Computed values

formula  method  remark  result
interstitial H in amorphous In-Sn-Zn oxide (In:Sn:Zn = 1:1:1)  DD-PBE0  a learned potential made the glass; not checked against measurements  standard deviation across samples of the (+1/-1) charge transition level, using the most stable site for each charge state (hydride only for charge -1) 0.14 eV
H interstitial in amorphous In-Ga-Sn-O (In:Ga:Sn = 4:1:1)  HSE06  a learned potential made the glass; not checked against measurements; the RPA puts such levels lower in energy; some of its traps are shallow in r2SCAN, and may ionise in a larger cell  standard deviation over samples of the +1/-1 occupancy level, each charge at its most stable site 0.24 eV